First-principles data

When V_P + H near the Al2O3/InP(001) interface with In termination (2.0 Å into the InP from interface 1, the upper cation-terminated (001) face of InP against Al2O3) is calculated with DFT (r2SCAN) (remark: one site in one model; includes a wider rearrangement of the stack; the passivant doesn't stay bonded at the defect; its depth differs with its charge; not checked against measurements), the H binding energy (positive if bound) relative to interstitial H 9.1 Å into InP, Fermi level at the InP VBM is 0.59 eV. When a ferroelectric Pca2_1 Hf0.5Zr0.5O2(001) film sandwiched between Mo(110) electrodes under short-circuit conditions (8 cation planes thick, ordered alloy, bcc Mo strained to fit the film, abrupt single-domain model, polarization counted from cubic fluorite, with Ru in place of the metal of the electrode's first plane at its top interface, polarized away from the top interface) is calculated with r2SCAN+rVV10 (remark: the same calculation in HSE06 missed its lab check), the conduction-band offset from the electrode Fermi level (P away from the interface) is 1.87 eV, the conduction-band offset from the electrode Fermi level (P toward the interface) is 1.49 eV, the E_F − E_V at the interface that the polarisation points away from is 2.72 eV and the hole barrier height for polarization directed toward the interface is 3.10 eV. We ran r2SCAN+rVV10//rev-vdW-DF2 on the cleavage of one H atom from adsorbed CH3C(O)CHCCH2 to form CH3C(O)CHCCH* and H* on the Sc/Si termination of ScSi(010) (axes chosen so that c < a < b) (remark: not checked against measurements) and found that its ΔE of reaction with adsorbates at infinite separation is -0.02 eV. We ran HSE06-D3(BJ)//r2SCAN+rVV10 on the etch step CH2F2(g) → CH2 (on 2 O) + 2 F (each on 1 Ti), with the surface's Ti-O and Ti-O parted (CH2F2 breaking its C-F bond) on clean anatase TiO2 (001) slab (1.28 nm² cell) (remark: not checked against measurements; the surface is metastable, as it has a lower form) and found that its adsorption energy of the unreacted molecule (negative = exothermic) is -0.57 eV and its E(product) − E(separated reactants) is -4.50 eV. We ran hybrid DFT (HSE06) on an O vacancy with added S near the interface of amorphous SiO2 on amorphous InGaZnO4 (5.6 Å into the amorphous SiO2 from interface 1) (remark: one site in one model; a lower state of another sort isn't counted; not checked against measurements) and found that its E_b(S) at E_F = midgap of a-InGaZnO4 (vs. free S atom, E_b > 0 means bound) is 1.37 eV and its S binding energy with E_F at the conduction band edge of a-InGaZnO4 (free-atom reference, positive = bound) is 2.78 eV. We ran r2SCAN+rVV10 on InMe3 adsorbed on α-cristobalite SiO2(101) with 4.9 Si-H per nm² (coverage 0.61 per nm², intact) and found that its shortest adsorbate–surface In–O distance is 2.71 Å and its largest In-C bond length change, adsorbed minus free molecule is 0.014 Å. When Ni in place of one N atom 2.1 Å below the TiN(100) surface is calculated with r2SCAN+rVV10 on rescaled rev-vdW-DF2 geometries (remark: the same calculation in rev-vdW-DF2 missed its lab check on pure metals), the substitution energy (Ni taken from ferromagnetic solid Ni, N returned to gaseous NH3 minus 3/2 H2) is 4.75 eV and the segregation energy ΔE_seg referenced to a like site 4.3 Å beneath the surface (negative values favour this site) is -0.05 eV. When the ligand transfer F* + SiHCl(CH3)2 → Cl* + SiHF(CH3)2, which hands Cl to a top Zn atom (originally bonded to 5 F) on ZnF2(110) (1.65 nm² cell) is calculated with RPBE//r2SCAN+rVV10 (remark: not checked against measurements), the energy of the deepest minimum found relative to the separated reactants is -0.55 eV and the ΔE from the most strongly bound state found to the isolated products is 0.11 eV. We ran DFT (r2SCAN) on V_O near the interfaces of SiO2 on polar-terminated GaN (1.1 Å into the amorphous SiO2 from interface 2, the N face, (000-1), of GaN against SiO2, total charge +1, reaction: Si-H-Si → Si-Si + H on a nearby anion) (remark: one path at one site in one model; only H's modes are counted; not checked against measurements) and found that its ZPE correction to E_a,fwd with ordinary hydrogen (protium) is -0.071 eV, its change in forward barrier height due to zero-point energy, deuterated is -0.050 eV, its change in reverse barrier height due to zero-point energy, H case is -0.139 eV, its zero-point contribution to the barrier of the back reaction with deuterium is -0.098 eV, its change in reaction energy due to zero-point energy, for hydrogen is 0.068 eV and its zero-point vibrational energy (ZPVE) correction to the energy of reaction, deuterium case is 0.048 eV. When a substitutional S dopant neighboring a substitutional Te dopant in diamond cubic Si (net spin 0 μB at charge +2 and 1 μB at charge +1) is calculated with HISS, the mass-weighted atomic displacement between the relaxed +2 and +1 charge states is 0.48 amu^½ Å and the max. atomic displacement, +2/+1 is 0.03 Å. When an O atom (neighbours Zn at 1.96 Å (which has 4 O), Zn at 1.99 Å (4 O), Zn at 1.99 Å (5 O), In at 2.19 Å (4 O); 2.51 Å from the defect) at an O vacancy with one H 2.9 Å away (charge -1; as H on metal; the missing O was bonded to 1 In and 3 Zn; the metals nearest to the vacant site are Zn at 1.5 Å, Zn at 1.6 Å, Zn at 1.9 Å, In at 2.7 Å and In at 2.9 Å) in amorphous In-Zn-O with In:Zn = 1:2 is calculated with HSE06 on r2SCAN geometries (remark: such values missed their lab check; a learned potential made the glass; metals trap two of the electrons, and in HSE06 such forms are almost never as stable as charge +1), the oxygen-17 quadrupolar coupling C_Q is -2.65 MHz and the electric-field-gradient (EFG) asymmetry η is 0.52. When solid Tl(C12H28NP2S2) (C12H28NP2S2 has SMILES CC(C)P(=S)(N=P([S-])(C(C)C)C(C)C)C(C)C) (molecular crystal, space group P-1, 2 formula units per primitive cell) is calculated with rev-vdW-DF2, the average length of the Tl–S bonds is 2.961 Å, the smallest intermolecular C–C separation is 3.38 Å, the smallest intermolecular C–H separation is 2.82 Å, the smallest intermolecular S–H separation is 2.94 Å and the smallest intermolecular Tl–S separation is 3.16 Å. When an O atom (bonded to 2 In and 1 Ga; 3.36 Å from the defect) at interstitial H (charge -1; as a hydroxyl; nearest metals Ga at 2.4 Å, In at 2.4 Å, In at 2.5 Å, In at 2.7 Å and In at 3.5 Å) in amorphous In-Ga oxide (In:Ga = 3:1) is calculated with DFT (r2SCAN) (remark: not checked against measurements; a learned potential made the glass; metals trap two of the electrons, and in HSE06 such forms are almost never as stable as charge +1; includes a lasting rearrangement of the glass; without the cell's charged background, about 0.2 eV higher per unit of positive charge; with the core hole its sign may differ), the ΔE_B(O 1s, initial state) with respect to the pristine-film O average is -0.23 eV and the initial-state oxygen 1s core-electron binding energy minus that of the same atom without the defect is -0.28 eV. When a Ga vacancy near the interface of HfO2 on GaAs(110) (3.3 Å into the GaAs from interface 2, the lower (110) face of GaAs against HfO2, at a site bonded to 4 As) is calculated with hybrid DFT (HSE06) (remark: one site in one model; a metastable level; the defect moves or rebonds away from this site; this method missed its lab check; includes rebonding), the vertical trap level above E_V of GaAs, charge state +1 → 0 is 1.34 eV, the E(q = 0, geometry of q = +1) − E(q = 0, relaxed geometry) is 0.50 eV and the ΔQ between the relaxed geometries of charge states +1 and 0 is 24.5 amu^½ Å. We ran transition-state theory on HSE06-D3(BJ)//r2SCAN+rVV10 on the reaction Te(C2H5)2(g) → TeC2H5* + C2H5* (dissociative adsorption; TeC2H5 goes to the Ga atom and C2H5 to the P atom) at two bonded surface atoms (bare Ga and bare P) on clean (110) surface of GaP (1.25 nm² cell) (remark: r2SCAN+rVV10 missed its lab check on barriers) and found that its base-10 log of the elementary-step rate constant, in s⁻¹, from the adsorbed initial state at 400 °C is -1.2, its base-10 log of the elementary-step rate constant, in s⁻¹, from the adsorbed initial state at 550 °C is 1.6 and its base-10 log of the elementary-step rate constant, in s⁻¹, from the adsorbed initial state at 700 °C is 3.5. When Ta at the Σ5 (310)/[001] symmetric tilt GB in body-centred cubic W (one solute atom per 0.79 nm²) is calculated with DFT (PBEsol) (remark: only its sign in r2SCAN was checked against measurements), the ΔW_sep per solute atom (Rice-Wang), solute at the most stable site of either fracture surface, negative for embrittlement is -0.23 eV. When a C dopant on an O site neighboring a Ta dopant on a Zr site in monoclinic ZrO2 (P21/c) (charge 0, spin 1/2, on the O site with 4 Zr at a mean 2.21 Å, about C1 symmetry, nucleus: O with 3 Zr at 2.15 to 2.28 Å and 1 Ta at 2.21 Å, 2.54 Å from the atom with the most spin) is calculated with r2SCAN on HSE06 geometries (remark: this charge is never the stable one; in a test radical the isotropic part was over 25% off the all-electron value), the isotropic hyperfine parameter a for ¹⁷O is -24.9 MHz and the ¹⁷O anisotropic hfi parameter (A∥ − a)/2 is -9.49 MHz. We ran rev-vdW-DF2//r2SCAN+rVV10 on (2×1) Ge(100) with H on every dimer atom, one each, after 0.8 nm⁻² of the H is displaced by F (1.28 nm² cell) (remark: r2SCAN+rVV10 missed its lab check on level shifts) and found that its E_vac(modified) − E_vac(unmodified), each relative to the potential deep in the slab is 0.28 eV. When the etch step *GaCl + *O + HCl(g) → *GaCl-Cl + *O-H (HCl splitting its H-Cl bond; once the site has reacted with 1 HCl) on pristine amorphous InGaZnO4 (at a site with one Ga that starts bonded to O at 1.82, O at 1.85, O at 1.87 and Cl at 2.14 Å, 1.16 nm² cell) is calculated with rev-vdW-DF2//r2SCAN+rVV10 (remark: not checked against measurements; one patch of a glass that a learned potential made; other bonds change too), the energy change on forming the product from the separated reactants at the most favourable site identified is -0.90 eV. We ran PBE0-D3(BJ)/SMD//B3LYP-D4 on the breaking of the Hf-O bond in a cluster model of HfO2, Hf(OH)3-OHf(OH)3, on reaction with HF in the aqueous phase (1 further explicit water, etchant at 1 mol/L, a path on which the metal first binds the new group) (remark: this method missed its lab check; includes the metal's uptake of water; the metal may hold too few waters; forms with a further bridge, which can be much lower, were left out) and found that its free energy of the product complex with respect to the isolated reactants at 25 °C is -33.4 kJ/mol. When a F interstitial in ordered AlSb0.5As0.5 (P-4m2) (an ordered alloy) is calculated with hybrid DFT (HSE06) (remark: a lower state may be missing; this method missed its lab check), the most positive thermodynamically stable charge state is 1 e and the lower limit of the stable charge states is -1 e. We ran ωB97M-V/C-PCM//B3LYP-D4 on the aqueous cleavage of the Si-O bond of Si(OSiH3)3-OH (a cluster model of SiO2) by OH⁻ with N(CH3)4⁺ (3 further explicit waters, etchant at 1 mol/L, its parts already together, associative path) (remark: this method missed its lab check; the change with temperature is unreliable) and found that its log10 of the Eyring rate constant per bond (s⁻¹) at 80 °C and 1 M preassociated etchant is 2.6. When Mo(CH2CHCHCH2)3_ads → Mo(CH2CHCHCH2)2_ads + CH2CHCHCH2_ads on the Mo(110) slab (areal density of preadsorbed CH2CHCHCH2 = 1.7 nm⁻²) (1.75 nm² cell) is calculated with harmonic transition-state theory on rev-vdW-DF2 (remark: this method missed its lab check on clean surfaces' barriers; the barrier may be far too high, as the path may not begin at the reactant's lowest pose; a lower path, on which other bonds change too, may exist; any barrier to entering the layer is left out; only an estimate, as no saddle converged; may be too fast, as any rise to the separated fragments isn't counted), the log10 of the reactive sticking coefficient at 300 °C, neglecting site blocking by the layer is 0.0. When Si–O scission in Si(OH)3-OH(aq) by F⁻(aq) (4 further explicit waters, etchant at 1 mol/L, associative path) is calculated with DLPNO-CCSD(T)/CBS//B3LYP-D4 plus ωB97M-V/SMD solvation (remark: this method missed its lab check; the change with temperature is unreliable), the log10(k_Eyring/s⁻¹) per bond at 80 °C with 1 mol/L etchant is 0.1. We ran PBEsol on r2SCAN geometries on vacancy-assisted Y migration in VN (P-6m2) (on V's site, paired with a vacancy of V, rich limits set by the pure elements or spontaneous vacancies, ignoring other compounds) (remark: the same calculation in r2SCAN missed its lab check; a structure wasn't relaxed in its final electronic state; diffusion in real samples may be far faster) and found that its activation energy of diffusion with equilibrium vacancies, V-rich is 6.52 eV and its activation energy of diffusion with equilibrium vacancies, N-rich is 3.77 eV. We ran HSE06 at r2SCAN's lattice on an In dopant on a Zn site neighboring a H interstitial in zinc-blende ZnSe (charge 0, C3v symmetry, local vibrational mode: the highest of 2, mainly a stretch of In-H) and found that its harmonic wavenumber for a supercell of 64 lattice sites with single-k-point sampling is 1518 cm-1. We ran rev-vdW-DF2 on Nb in place of one Co atom 0.9 Å below the Co/Si-terminated CoSi(100) surface (remark: this method missed its lab check on pure metals; the clean slab may be magnetic) and found that its substitution energy of Nb for Co relative to solid Nb and ferromagnetic bulk Co is 0.74 eV. We ran PW6B95-D3(BJ)//ωB97X-D3(BJ) on the gas-phase ligand exchange Zr(N(CH3)2)4 + Si2H6 → ZrH(N(CH3)2)3 + CH3N(CH3)SiH2SiH3 (remark: not checked against measurements; the saddle lies below the separated products) and found that its 298 K activation enthalpy for the singlet channel measured from the separated-reactant asymptote is 4.0 kJ/mol. When an ordered monolayer of the alcohol C8H18O (R-OH → RO* + ½ H2, R = octyl) on bare Cu(100) (4.51 molecules per nm², 2 per cell) is calculated with rev-vdW-DF2 (remark: not checked against measurements), the average reaction energy per adsorbate (uncoated surface and gas as reference, negative = favourable) is -1.02 eV, the energy change per unit area on reaction of the gas with the uncoated surface (negative if energy is released) is -4.6 eV/nm² and the substrate workfunction (WF) before SAM deposition is 4.81 eV. When the gas-phase dissociation BMe3(PMe3) → BMe2(PMe3) + CH3 is calculated with B2GP-PLYP-D3(BJ)//ωB97X-D3(BJ) (remark: not checked against measurements), the D_0 is 3.55 eV. When a C atom (in a molecule with no bond to the surface; bonded to H and 2 C; one of 5 alike) of intact adsorbed PhSH on Ru(0001) surface with a monolayer of hydrogen adsorbed at fcc hollow sites (coverage 0.99 per nm²) is calculated with r2SCAN on r2SCAN+rVV10 geometries (remark: a charge-transfer final state, so the main line may lie higher), the final-state Bader charge of C, including the core-hole charge is -1.25 e and the adsorbate Bader electron gain in the core-hole state (overstates charge transfer) is 0.51. We ran HSE06 ΔSCF on r2SCAN+rVV10 geometries on a surface Hf atom (bonded to 6 O, and to F of the adsorbate; 1.9 Å below the adsorbate-free surface's top heavy atom) beside intact adsorbed CH2F2 on hydroxylated monoclinic HfO2(-111) surface (2.3 terminal OH/nm², 2.3 bridging OH/nm²) (coverage 0.76 per nm²) (remark: its lab check passed, but had no case like this; its calibration, in a metal, may not carry over; less sure for a transition metal in a compound) and found that its E_B(Hf 4f7/2) (adsorbate-free surface E_vac = 0, calibrated to one experimental line) is 21.56 eV.